DFT results

- NpHg2Cd2 [C2/m]: DFT-r2SCAN density 11.62 g/cm^3, E_hull (compound itself excluded from the hull) 40 meV/atom, E_coh per atom 1.66 eV atom⁻¹, DOS at EF 0.53 per eV per atom
- GaAs grown at 1000 °C (anion share 0.6) with Zn at a doping level of 10^19.6 cm⁻³: r2SCAN common logarithm of the solubility per cubic centimeter 20.79, chemical potential excess over saturation -0.730 eV
- Cu3 Se2 Tl1 [No. 12]: DFT-HSE06 net spin moment 0.00 Bohr magnetons per atom
- Al1 Ba1 H1 Sn1(11-20) surface [No. 156]: r2SCAN+rVV10 ionisation energy 3.92 eV